Simulation summary

Se substituting for S (site 1 of 3) in Cu2ZnSnS4 (space group Pmn21) (1 in 16) was studied in SevenNet-0 (machine-learned potential), where its energy of substitution equals 0.18 eV. Within MACE-MPA-0 (machine-learned potential), a germanium substitutional on arsenic in K₂NaInAs₂ (space group #15) (1 of 8 replaced) is found to have an energy of substitution of 1.23 eV. Within HSE06, a bismuth substitutional on antimony (site 3 of 5) in Ga₄Al₂AsSb₅ (space group #156) (1 of 20 replaced) (remark: doubtful: it includes the strain energy of another functional's geometry) is found to have an energy of substitution of 0.58 eV. Within PET-OMat-S+D3(BJ) (machine-learned potential), a scandium substitutional on strontium in cesium strontium fluoride (space group #221) (1 of 8 replaced) is found to have an energy of substitution of 0.01 eV.